Simulation summary

Task: estimate the r2SCAN result for CePtBi (No. 216).
Answer: DOS within ~0.4 eV of E_F 0.442 states/eV per atom, spin polarization near E_F 88.40 % and highest spin magnetic moment among all atomic sites 0.935 μB

Q: What does OFR2 give for YZr5Zn6 (No. 71)?
A: The DOS within ~0.4 eV of E_F is 0.709 states/eV per atom.

Task: estimate the r2SCAN result for a neutral vanadium antisite on the Ni site (10-fold site) in VNi5In (No. 123) (28-atom cell).
Answer: DOS within ~0.4 eV of E_F 0.657 states/eV per atom, spin polarization near E_F 2.11 %, net μ_spin per cell 3.398 μB and highest spin magnetic moment among all atomic sites 1.732 μB

Task: estimate the r2SCAN+SOC result for the point defect Sn_Sb (site 3 of 3) in GaBPSb (No. 8) (1 in 6).
Answer: DOS within ~0.4 eV of E_F 0.093 states/eV per atom

Q: What does BEEF-vdW give for MgPdAuZn5 (No. 12)?
A: The DOS within ~0.4 eV of E_F is 0.303 states/eV per atom.

Task: estimate the PBEsol result for the point defect Ge_Ga (9-fold site) in Sr2Ga2Al (No. 12) (1 in 12).
Answer: DOS within ~0.4 eV of E_F 0.490 states/eV per atom

Q: What does HSE12s give for Pd substituting for Cu in AgCuNiSn (Ama2) (1 in 8)?
A: The DOS within ~0.4 eV of E_F is 0.302 states/eV per atom.

Q: What does BEEF-vdW give for Hf substituting for Zr in Zr6BI12 (R-3) (1 in 12) (remark: doubtful: the average over energy may be far from the value at the Fermi level itself, and can even change the other way)?
A: The DOS within ~0.4 eV of E_F is 0.176 states/eV per atom.

Task: estimate the HSE06 result for Ta2Mn7FeCd2 (No. 6).
Answer: DOS within ~0.4 eV of E_F 0.305 states/eV per atom, spin polarization near E_F 9.44 % and highest spin magnetic moment among all atomic sites 3.435 μB

Q: What does r2SCAN give for IrNi6Cu (No. 123)?
A: The DOS within ~0.4 eV of E_F is 1.030 states/eV per atom, the spin polarization near E_F is -47.91 % and the highest spin magnetic moment among all atomic sites is 0.874 μB.

Task: estimate the r2SCAN+SOC result for Ir2Zn2B (P4/mbm).
Answer: DOS within ~0.4 eV of E_F 0.324 states/eV per atom

Task: estimate the r2SCAN result for the point defect V_Ga× (site 2 of 2) in MnRh4NiGa2 (No. 123) (32-atom cell).
Answer: DOS within ~0.4 eV of E_F 0.626 states/eV per atom, spin polarization near E_F 24.13 %, net μ_spin per cell 26.37 μB and highest spin magnetic moment among all atomic sites 3.870 μB

Q: What does revTPSS give for the point defect Mo_i× in NbMo3S2Se6 (No. 156) (36-atom cell)?
A: The DOS within ~0.4 eV of E_F is 0.262 states/eV per atom.

Q: What does PBEsol give for the point defect Ti_Mg× (site 2 of 2) in Mg7TiH16 (No. 225) (24-atom cell)?
A: The DOS within ~0.4 eV of E_F is 0.175 states/eV per atom, the net μ_spin per cell is 1.576 μB and the highest spin magnetic moment among all atomic sites is 0.383 μB.

Q: What does r2SCAN give for the point defect V_O× (next to 1 Hf and 2 Nb) in ordered Hf0.5Ti0.5NbO4 (No. 5) (36-atom cell)?
A: The DOS within ~0.4 eV of E_F is 0.296 states/eV per atom, the spin polarization near E_F is 47.86 %, the net μ_spin per cell is 4.442 μB and the highest spin magnetic moment among all atomic sites is 0.670 μB.

Q: What does r2SCAN+SOC give for the point defect V_Y× (site 2 of 2) in CaY2HfP4 (No. 10) (32-atom cell)?
A: The DOS within ~0.4 eV of E_F is 0.342 states/eV per atom.